Calculated properties

Within r²SCAN, a Zn atom (neighbours O at 2.00, 2.03, 2.05 and 2.23 Å; H at 1.79 Å; nearest metal In at 2.93 Å; 1.79 Å from the defect) at interstitial H (charge -1; as H on metal; nearest metals Zn at 1.8 Å, In at 1.9 Å, Zn at 2.5 Å, In at 3.4 Å and Zn at 3.5 Å) in melt-quenched amorphous InGaZnO₄ (quench rate 3 K/ps) (remark: not checked against measurements; a learned potential made the glass; usually not the lowest form at this charge; includes a lasting rearrangement of the glass; without the cell's charged background, about 0.2 eV higher per unit of positive charge; with the core hole its sign may differ) is found to have an initial-state Zn 1s binding-energy shift (relative to its element's mean in the defect-free film) of 0.45 eV and an initial-state Zn 1s binding-energy shift (relative to the same atom without the defect) of 0.47 eV.